{"formula": "ZrC2", "sg": "P6/mmm, hexagonal", "xc": "DFT-PBEsol", "DOS within ~0.2 eV of E_F [states/eV per atom]": 0.292, "average electron speed at the Fermi level [10⁵ m/s]": 8.600}
{"formula": "AgInSn2", "sg": "P4/mmm, tetragonal", "case": "+4.5% shear strain between [100] and [001]", "xc": "DFT-HSE06", "DOS within ~0.2 eV of E_F [states/eV per atom]": 0.329, "average electron speed at the Fermi level [10⁵ m/s]": 10.20, "shear stress σ_s [GPa]": 0.463}
{"formula": "NbZrTa2Ge2", "sg": "I4mm, tetragonal", "xc": "DFT-r2SCAN", "DOS within ~0.2 eV of E_F [states/eV per atom]": 0.328}
{"formula": "BaAlIn3", "sg": "I4mm, tetragonal", "case": "on the lattice of BaMgIn3", "xc": "HSEsol", "DOS within ~0.2 eV of E_F [states/eV per atom]": 0.282}
{"formula": "HfPt2Se4Te2", "sg": "P-3m1, trigonal", "xc": "r2SCAN+SOC", "remark": "doubtful", "DOS within ~0.2 eV of E_F [states/eV per atom]": 0.293}
{"formula": "HgAl2", "sg": "Fm-3m, cubic", "case": "on the lattice of AuAl2", "xc": "SOGGA", "DOS within ~0.2 eV of E_F [states/eV per atom]": 0.246, "average electron speed at the Fermi level [10⁵ m/s]": 8.725}
{"formula": "TiCu2Al", "sg": "Fm-3m, cubic", "case": "+1.5% uniaxial strain along [110]", "xc": "HISS", "DOS within ~0.2 eV of E_F [states/eV per atom]": 0.321, "average electron speed at the Fermi level [10⁵ m/s]": 6.718, "strain energy [meV per atom]": 1.198, "uniaxial normal stress (compression negative) [GPa]": 1.926}
{"formula": "Rh7Pt", "sg": "Fm-3m, cubic", "xc": "BEEF-vdW", "DOS within ~0.2 eV of E_F [states/eV per atom]": 1.625}
{"formula": "Zr3Sb2", "sg": "R-3m, rhombohedral", "xc": "OFR2", "DOS within ~0.2 eV of E_F [states/eV per atom]": 0.924}
{"formula": "NbSiAs", "sg": "P4/nmm", "xc": "r2SCAN+rVV10", "DOS within ~0.2 eV of E_F [states/eV per atom]": 0.182}
{"formula": "ScCuSi", "sg": "P6_3/mmc, hexagonal", "xc": "rSCAN", "DOS within ~0.2 eV of E_F [states/eV per atom]": 0.388}
{"formula": "TiSi2Se6", "sg": "P-31m, trigonal", "xc": "vdW-DF2", "DOS within ~0.2 eV of E_F [states/eV per atom]": 0.468, "VRH shear modulus G [GPa]": 28.64, "aggregate Young's modulus Y (VRH) [GPa]": 74.20, "C11 [GPa]": 99.22, "C12 [GPa]": 36.31, "C13 [GPa]": 44.94}
{"formula": "CaMgZn2Al", "sg": "I-4m2, tetragonal", "case": "+0.75% biaxial strain in the (001) plane", "xc": "DFT-r2SCAN", "DOS within ~0.2 eV of E_F [states/eV per atom]": 0.459, "strain energy [meV per atom]": 0.563, "mean in-plane normal stress in the tension-positive convention [GPa]": 0.570}
{"formula": "Ir2PtNiAl2", "sg": "P4mm, tetragonal", "xc": "HSEsol", "DOS within ~0.2 eV of E_F [states/eV per atom]": 0.368}
{"formula": "NbMoSi4", "sg": "C2/m, monoclinic", "case": "at 6 GPa", "xc": "WC", "DOS within ~0.2 eV of E_F [states/eV per atom]": 0.275}
{"formula": "Zr4IrGa", "sg": "I422, tetragonal", "xc": "DFT (LDA)", "DOS within ~0.2 eV of E_F [states/eV per atom]": 0.896}
{"formula": "Mg2RuCd", "sg": "Imm2, orthorhombic", "xc": "PBEsol+SOC", "DOS within ~0.2 eV of E_F [states/eV per atom]": 0.548, "average electron speed at the Fermi level [10⁵ m/s]": 4.031}
{"formula": "LiZrIn6", "sg": "P4/mmm, tetragonal", "xc": "optB88-vdW", "DOS within ~0.2 eV of E_F [states/eV per atom]": 0.423}
{"formula": "Eu2Ag2Al", "sg": "Immm, orthorhombic", "xc": "DFT-r2SCAN", "DOS within ~0.2 eV of E_F [states/eV per atom]": 0.885, "spin polarization near the Fermi level [%]": 38.02, "VRH shear modulus G [GPa]": 21.22, "aggregate Young's modulus Y (VRH) [GPa]": 55.68, "highest spin magnetic moment among all atomic sites [Bohr magnetons]": 6.931, "polycrystalline Poisson's ratio ν (Hill average)": 0.312}
{"formula": "TlAlNAs", "sg": "R3m", "xc": "BEEF-vdW", "DOS within ~0.2 eV of E_F [states/eV per atom]": 0.273}
{"formula": "Y4In3GaSe2", "sg": "Pm", "case": "+0.8% uniaxial strain along [010]", "xc": "DFT-PBEsol", "DOS within ~0.2 eV of E_F [states/eV per atom]": 0.233, "strain energy [meV per atom]": 0.484, "uniaxial normal stress (compression negative) [GPa]": 0.771}
{"formula": "Hf2LiGa", "sg": "Fm-3m, cubic", "case": "on the lattice of Hf2CuGa", "xc": "DFT-PBEsol", "DOS within ~0.2 eV of E_F [states/eV per atom]": 0.464, "average electron speed at the Fermi level [10⁵ m/s]": 3.506, "orientationally averaged unscreened plasma frequency [eV]": 3.462, "ρ_0λ averaged over transport directions [10⁻¹⁶ Ω m²]": 18.17}
{"formula": "GeSi6C", "sg": "P3m1, trigonal", "case": "+1% biaxial strain in the (0001) plane", "xc": "DFT-r2SCAN", "DOS within ~0.2 eV of E_F [states/eV per atom]": 0.058, "strain energy [meV per atom]": 2.526, "mean in-plane normal stress in the tension-positive convention [GPa]": 2.235}
{"formula": "face-centered cubic zinc", "xc": "DFT-PBEsol", "DOS within ~0.2 eV of E_F [states/eV per atom]": 0.301, "average electron speed at the Fermi level [10⁵ m/s]": 14.49}